First-principles data

We ran r2SCAN meta-GGA on a HfN contact on Ge(001) and found that its energy per unit interface area is 1.46 J/m2.
We ran r2SCAN meta-GGA on crystalline Ru3Zr on amorphous HfO2 with 2 O/nm² between them (remark: a learned potential made the glass) and found that its electrode work function (WF) after interface cleavage is 4.211 eV and its unrelaxed Wad is 3.460 J/m2.
We ran r²SCAN with HSE06 band edges on a largely disordered Ta₃Ca/amorphous ZrO₂ stack, with 2 interfacial O atoms per nm² (remark: a learned potential made the glass; doubtful) and found that its φBp is 4.224 eV.
When Fm-3m YN(100) on R-3c LaAlO3(01-12) is calculated with r²SCAN+rVV10, the shortest interfacial contact distance is 2.25 angstrom.
When the In(101)–NbO(110) interface is calculated with r²SCAN+rVV10, the work of separation (WoS) is 2.12 J/m2, the interfacial work of adhesion (bounded above by 2γ of the metal) is 1.03 J/m2, the contact angle θ is 0 ° and the interfacial distance is 2.08 angstrom.
When CaSi on Ga2AsP(110) is calculated with r2SCAN meta-GGA, the energy per unit interface area is -0.15 J/m2.
We ran r2SCAN meta-GGA on Cd on GaAs(001) and found that its energy per unit interface area is 0.58 J/m2.
We ran r²SCAN+rVV10 on R-3m Ge₄As₂Te₇(0001) covered by Fm-3m Pd(111) and found that its shortest interfacial contact distance is 2.50 angstrom and its interfacial dipole shift is 0.75 eV.
We ran r²SCAN+rVV10 on Pnnm FeAs₂(010) covered by P6₃/mmc Ru(10-10) (remark: this method failed a lab check: work of separation) and found that its work of interfacial separation is 3.05 J/m2.
When P6₃mc BeO(0001)A/P6₃/mmc WS₂(0001) is calculated with r²SCAN+rVV10 with HSE06 band edges, the barrier height for holes going from the film to the substrate is -2.11 eV and the barrier height for electrons going from the substrate to the film is 5.98 eV.
We ran r²SCAN+rVV10 with HSE06 band edges on the P-3m1 PtSe₂(0001)/P4₁2₁2 SiO₂(101) interface (remark: this method failed a lab check: a barrier's change between two metals on one substrate) and found that its φBn is 3.30 eV and its φBp is 4.25 eV.
We ran HSE06 hybrid DFT on As-terminated ErAs(001)/GaAs(001) heterointerface with In substituted for Ga (2D concentration of 1.56×10¹⁴ atoms per cm²) (remark: an idealized interface; the same calculation in r2SCAN failed its lab check on Si and Ge) and found that its ΔE_seg (GaAs bulk → interface) is -0.20 eV.